Computed values

Q: What does r²SCAN give for strontium azide [No. 70]?
A: The aa component of the lattice thermal conductivity tensor at 300 K (BTE with r2SCAN force constants) is 1.62 W m-1 K-1, the lattice contribution to the thermal conductivity along b at 300 K (Boltzmann transport, r2SCAN meta-GGA) is 1.83 W m-1 K-1, the κ_L along c at 300 K (r2SCAN-BTE) is 1.26 W m-1 K-1, the phonon mean free path at 50% cumulative lattice thermal conductivity at 300 K (BTE, r2SCAN) is 8.2 nm, the mean κ_lat at 300 K with no phonon–isotope scattering (r2SCAN phonon BTE) is 1.57 W m-1 K-1 and the τ_4ph⁻¹/τ_tot⁻¹ for heat-carrying modes (r2SCAN-BTE, T = 300 K) is 47.0 %.

Task: estimate the Boltzmann equation in the hybrid HSE06 result for ZnCd2MgTe4 [No. 82].
Answer: off-diagonal share of the lattice thermal conductivity at 300 K in an HSE06 BTE calculation 1.30 %, lattice thermal conductivity anisotropy ratio κ_max/κ_min at 300 K (BTE, HSE06) 1.04, smallest principal value of the HSE06 BTE lattice thermal conductivity tensor at 300 K 5.24 W m-1 K-1, avg. phonon linewidth/frequency (300 K, BTE, HSE06) 1.22 % and average lattice thermal conductivity at 300 K (HSE06) 5.4 W m-1 K-1

Task: estimate the HSE06 result for ordered Mg0.5Zn0.5Te [No. 115].
Answer: calculated bandgap 2.47 eV

Task: estimate the phonons alone in r²SCAN, at 300 K result for Na2Pt3Al9 [Cmcm].
Answer: mean free path of conduction electrons at 300 K with the r2SCAN meta-GGA 9.3 nm

Q: What does r²SCAN+rVV10 give for RbNa2HoBr6 [C2]?
A: The rigidity modulus is 7 GPa and the tensile modulus is 16 GPa.

Task: estimate the PBE0 result for YLa3O6 [No. 148].
Answer: cell volume per atom 17.4 Å³/atom

Task: estimate the r²SCAN result for Al2ScCON [No. 166].
Answer: enthalpy of formation -1.81 eV atom⁻¹

Q: What does r²SCAN+rVV10 give for ZnCd2Hg2Te5 [No. 119]?
A: The r2SCAN Boltzmann-transport lattice thermal conductivity κ_l along the best-conducting direction at 300 K is 0.86 W m-1 K-1.

Task: estimate the at 1064 nm, r²SCAN carried to HSE06's gap by Miller's rule result for Cs2KTa(O2)4 [I-42m].
Answer: d_max at 1064 nm for E(2ω) ∥ E(ω) 0.66 pm/V, Kurtz–Perry effective NLO coefficient d_KP at a fundamental wavelength of 1064 nm 0.48 pm/V and nonlinear optical figure of merit d²/n³ for phase matching at 1064 nm 0.00 pm²/V²

Q: What does r²SCAN give for GaZn2NaSe4 [No. 121]?
A: The cell volume per atom is 24.6 Å³/atom.

Q: What does r²SCAN+U give for NiGdO2 [No. 12]?
A: The enthalpy of formation is -2.39 eV atom⁻¹.

Q: What does r²SCAN give for an ordered Hf0.75Zr0.25O2(112) slab [No. 121]?
A: The surface energy is 1.35 J/m².